According to r2SCAN+rVV10, SiCl4 adsorbed on unpassivated 4H-SiC(11-20) (molecular adsorption, coverage 0.93 nm⁻²) (remark: at best metastable, as a reacted form is lower in r2SCAN+rVV10) has a closest bonding distance of adsorbate Cl to surface Si of 2.60 Å and a maximum adsorption-induced Si–Cl bond length change of 0.046 Å.